First-principles data

- MoO(OH)Cl2* → MoO2Cl2* + H* on the Si-terminated Mo5Si3(110) surface: r2SCAN+rVV10//rev-vdW-DF2 (remark: this method puts whole depositions too far uphill; a bond is so stretched that an adsorbate may be little more than its pieces) reaction energy at infinite separation of the adsorbed species 0.17 eV
- the aqueous cleavage of the Si-O bond of SiF3-OSi(OH)3 (a cluster model of SiO2) by HF with HCl, 3 further explicit waters, etchant at 1 mol/L, its parts already together, associative path: LC-ωPBE-D3(BJ)/SMD//B3LYP-D4 (remark: this method missed its lab check) maximum Gibbs energy rise from the reactants or any minimum to a later transition state at 25 °C 34.3 kJ mol⁻¹, lg(k/s⁻¹) per bond from Eyring theory at 25 °C and c(preassociated etchant) = 1 mol/L 6.8
- monoclinic gallium oxide (Ga2O3) (C2/m, #12), β-Ga2O3 structure, b < c < a, β = 104°, (100)[010] shear, other stress components relaxed: HSE06 on r2SCAN geometries (remark: the same calculation in r2SCAN missed its lab check; the functionals may not fail in the same way; in r2SCAN an instability sets in before the peak) theoretical strength in shear τth (estimated at the strain of the r²SCAN stress peak) 14.0 GPa
- an isolated pair of neutral Mg and Ba atoms, lowest electronic state found, relative to the separate atoms: scalar-relativistic Hartree-Fock (remark: not checked against measurements) interatomic potential at 0.2 Å 11547.4 eV, interatomic potential at 0.25 Å 7135.4 eV, interatomic potential at 0.3 Å 4756.2 eV, interatomic potential at 0.35 Å 3288.3 eV, interatomic potential at 0.4 Å 2318.3 eV, interatomic potential at 0.45 Å 1682.4 eV
- tetragonal In2Ca4N (I4_1/amd, #141), relaxed using the r2SCAN functional: r2SCAN with spin–orbit coupling + Boltzmann transport with a constant relaxation time (remark: the same calculation in r2SCAN missed its lab check on Hall coefficients for a constant mean free path; so anisotropic that a polycrystal's value can lie far from the mean) weak-field ordinary Hall coefficient at 295 K with the magnetic field along the a axis 12.1 ×10⁻¹⁰ m³/C, low-field ordinary Hall coeff. (295 K, B ∥ c, n-type negative) 3.31 ×10⁻¹⁰ m³/C, ordinary RH at 295 K (low-field limit, directional average, negative if electron-like) 9.17 ×10⁻¹⁰ m³/C
- elementary step CH4* → CH3* + H* on CH3-precovered Mo(110) (7.1 CH3/nm²), in-plane cell area 1.12 nm²: harmonic transition-state theory on RPBE//rev-vdW-DF2 (remark: the layer rearranges into a higher form than its reference, and a lower one may exist; the reactant is unbound in this method, so this means little) log10 of the forward rate coefficient in s⁻¹ at 200 °C -5.6, log10 of the forward rate coefficient in s⁻¹ at 300 °C -2.9, log10 of the forward rate coefficient in s⁻¹ at 400 °C -1.0
- amorphous In-Ga oxide (In:Ga = 1:1), Ga atom (bonded to 4 O; 3.11 Å from the defect) at an O vacancy (charge 0; the missing O was bonded to 2 In and 1 Ga; nearest metals In at 1.8 Å, In at 2.3 Å, Ga at 3.0 Å, Ga at 3.1 Å and Ga at 3.3 Å): LAK on r2SCAN geometries (remark: such values missed their lab check; a learned potential made the glass; the sign means little, as η is near 1) quadrupole interaction constant C_Q of the ⁷¹Ga nucleus -12.4 MHz
- gas-phase negative ion formation via e⁻ + AsCl2Br → AsCl2⁻ + Br: PBE0-D3(BJ)//ωB97X-D3(BJ) (remark: not checked against measurements; a ground state's spin is unsure) thermochemical reaction threshold ΔE(0 K) 0.95 eV
- gas-phase reaction Rh(allyl)3 + H2 → Rh(allyl)2H + propene: CCSD(T)//PBE0-D3(BJ) (remark: not checked against measurements) enthalpy change of the reaction at 298 K 22.3 kJ mol⁻¹
- GaN (wurtzite), Zn content 16.7% and Hf content 16.7% of cation sites, (0001) thin film under +2% biaxial strain, one quasirandom Ga32Zn8Hf8N48 supercell: LDA (remark: the same calculation in r2SCAN+rVV10 missed its lab check) basal-plane high-frequency permittivity ε∞,11, 3 ∥ c 6.46, ion-clamped dielectric constant parallel to c 6.63
- amorphous In-Ga-Zn oxide (In:Ga:Zn = 4:1:1), In atom (bonded to 6 O at 2.11 to 2.47 Å), defect-free, quenched sample 1: LAK on r2SCAN geometries (remark: such values missed their lab check, which had only other elements; a learned potential made the glass) C_Q(¹¹⁵In) -180 MHz
- gallium zinc oxide (amorphous, 2 Ga per 1 Zn), O atom (bonded to 3 Ga; 2.67 Å from the defect) at an O vacancy holding one H (charge -1; as H on metal; the missing O was bonded to 2 Ga and 2 Zn; nearest metals Ga at 1.1 Å, Ga at 1.7 Å, Zn at 2.5 Å, Ga at 3.2 Å and Zn at 3.4 Å): LAK on r2SCAN geometries (remark: such values missed their lab check; a learned potential made the glass; metals trap two of the electrons, and in HSE06 such forms are almost never as stable as charge +1; includes a lasting rearrangement of the glass) NQCC C_Q for ¹⁷O 5.86 MHz
- CH2CCHC adsorbed on Al/Ir-terminated IrAl(110): RPBE//rev-vdW-DF2 (remark: the same calculation in rev-vdW-DF2 missed its lab check) formation energy (reference species: CH4(g), H2(g)) 6.49 eV
- bare RuAl(110) surface, surface Al atom (bonded to 6 Ru and 3 Al, and to 2 C of the adsorbate; 0.1 Å below the adsorbate-free surface's top heavy atom) beside intact adsorbed (benzene)(1,3-cyclohexadiene)ruthenium, at a coverage of 1.00/nm²: RPBE ΔSCF on r2SCAN+rVV10 geometries (remark: its lab check passed, but had no case like this; partly dissociated, with a bond stretched by over 18%; at best metastable, as a reacted form is lower) Al 2p3/2 chemical shift referenced to the substrate's own Al 2p3/2 line 0.50 eV
- freestanding Hf0.5Zr0.5O2 membrane with (-111) faces and 8 cation layers, derived from the monoclinic P21/c polymorph, alternating Hf and Zr planes, 4 O per surface per 44 Å² cell replaced by 2 F each: one-shot HSE06 on r2SCAN+rVV10 orbitals and geometries (remark: not checked against measurements; the k-mesh can miss a band edge) depth of the bulk conduction band minimum below the higher of the two surface vacuum levels 5.21 eV, bulk-referenced electron affinity (lower-vacuum-level side) 4.90 eV
- tetragonal tungsten disilicide (WSi2) (I4/mmm, #139), isolated [110] nanowire with a diameter of 0.58 nm, made, 9 atoms per unit cell, composition W3Si6: r2SCAN (remark: partly reconstructed from the ideal cut; magnetic here, unlike the bulk, perhaps spuriously) N(EF) 0.411 states/(eV atom)
- an extra Sb atom in amorphous Al2O3, charge +2, Fermi level at mid-gap, mean over cells' lowest sites: PBEsol on r2SCAN geometries (remark: not checked against measurements; a learned potential made the glass) solution energy relative to bulk Sb 2.98 eV, solution energy relative to a free Sb atom -0.12 eV
- *C2H4 + *O → *CH2CH + *OH on Ru(10-11): rev-vdW-DF2 stretched C-H bond length in the TS geometry (bond breaking) 1.44 Å, H-O bond length in the transition state (forming bond) 1.29 Å, rigid-slab imaginary frequency at the first-order saddle point, given as a positive number 1548 cm^-1, q_Bader(ads) at the TS -1.06 e, zero-point energy correction to the forward activation energy -0.14 eV
- H3O⁺-mediated In–N bond hydrolysis in In(OH)F(H2O)–NHIn(OH)2(H2O) (InN cluster model) in aqueous solution, hydrolysis in 1 M etchant with 3 extra explicit solvent waters: PBE0-D3(BJ)/SMD//B3LYP-D4 (remark: this method missed its lab check; the metal has fewer neighbors than in many solids, so may react far more easily than its film; the metal may hold too few waters; ωB97M-V's barriers on metals are below measured ones; forms with a further bridge, which can be much lower, were left out) maximum Gibbs energy rise from the reactants or any minimum to a later transition state at 25 °C 68.6 kJ mol⁻¹, log10 of the Eyring rate constant per bond (s⁻¹) at 25 °C and 1 M etchant 0.8
- Mg-substituted wurtzite GaN, 18.8% on cation sites, with 6.25% of N sites vacant to compensate, cell and ions relaxed to zero stress, one Ga39Mg9N45 SQS cell, single ferroelectric domain: PBEsol (remark: not checked against measurements) e33 0.92 C m⁻², e31 -0.42 C m⁻², e15 -0.31 C m⁻², e31,f -0.68 C m⁻²
- perovskite SrTiO3 supercell of 4 formula units with 2 Sr replaced by Nd and another 1 Sr removed, lowest-energy config. found, zero-stress cell, s.g. Cm, pc axes a ≤ b ≤ c, monodomain, const. strain, 0 K: LDA (remark: the same calculation in r2SCAN+rVV10 missed its lab check; functionals disagree over twofold along one direction; the cell is polar, so this may be a frozen ferroelectric's response; omits the quantum motion that keeps real SrTiO3 non-polar) mean zero-frequency dielectric permittivity ε(0) 123, zero-frequency relative permittivity along a 158, b-axis static dielectric constant 117, εc(0) 94.4
- amorphous In2O3, In atom (bonded to 5 O; 3.60 Å from the defect) at interstitial H (charge -1; as a hydroxyl; nearest metals In at 2.7 Å, In at 2.8 Å, In at 2.9 Å, In at 3.0 Å and In at 3.1 Å): r2SCAN (remark: not checked against measurements; a learned potential made the glass; it may ionize in a larger cell; metals trap two of the electrons, and in HSE06 such forms are almost never as stable as charge +1; without the cell's charged background, about 0.2 eV higher per unit of positive charge; with the core hole its sign may differ) initial-state ΔBE(In 1s) vs. the In mean in the defect-free film -0.02 eV, defect-induced initial-state shift in the In 1s binding energy of the same atom -0.01 eV
- amorphous mixed oxide of indium, gallium and zinc in the atomic proportions 3:1:1, metal with a share of the trapped electrons at interstitial H (charge -1; with two electrons trapped on metals): r2SCAN (remark: such values missed their lab check, which had only other elements; a learned potential made the glass; most sites may ionize in a larger cell; most sites include a lasting rearrangement of the glass; most sites are probably less stable than at charge +1) ¹¹⁵In C_Q magnitude (mean of the 5 sites with 5 O neighbors) 179 MHz
- gaseous Ru(MeCp)(dmpd), name: (2,4-dimethylpentadienyl)(methylcyclopentadienyl)ruthenium: r2SCAN-D4//ωB97X-D3(BJ) (remark: not checked against measurements; the ion is at best metastable) AEA (anion rearranges) -0.41 eV, vertical electron detachment energy of the rearranged anion 1.15 eV